First-principles data

r2SCAN+D3(BJ) predicts that antimony substituting for sulfur in sulphur trioxide (SO3) (space group P21/c) (substitution level 1/8) has a M_tot per cell of 1 μ_B and a largest atomic spin magnetic moment of 0.802 μ_B.

WC gives Zn substituting for Nb in ilmenite-type LiNbO3 (space group R-3) (25% Zn) a M_tot per cell of 3 μ_B and a largest atomic spin magnetic moment of 0.523 μ_B.

TASK predicts that iron substituting for germanium in Bi2Ge3O9 (space group P63/m) (substitution level 1/6) has a M_tot per cell of 4 μ_B and a largest atomic spin magnetic moment of 3.453 μ_B.

HSE06 hybrid DFT gives a neutral copper interstitial defect in NaAlPH (space group P63mc) (periodic cell with 72 atoms) (remark: doubtful) a M_tot per cell of 1 μ_B.

HSE06 hybrid DFT predicts that a neutral native cobalt interstitial in Co2BiO6 (space group P-31m) (periodic cell with 27 atoms) has a M_tot per cell of 0.001 μ_B and a largest atomic spin magnetic moment of 0.001 μ_B.

r2SCAN meta-GGA predicts that Cu substituting for Co in FeCo2F6 (space group P-31m) (1 in 6) has a M_tot per cell of 0.458 μ_B and a largest atomic spin magnetic moment of 3.890 μ_B.

GGA-PBEsol predicts that carbon substituting for zinc in LiNbO3-type zinc metatitanate (substitution level 1/8) (remark: doubtful: two programs disagree under PBEsol) has a M_tot per cell of 1.999 μ_B and a largest atomic spin magnetic moment of 0.317 μ_B.

DFT-LDA predicts that a neutral gallium vacancy defect (site 1 of 4) in Ga4AlP5 (space group R3m) (periodic cell with 40 atoms) has a M_tot per cell of 0.915 μ_B and a largest atomic spin magnetic moment of 0.150 μ_B.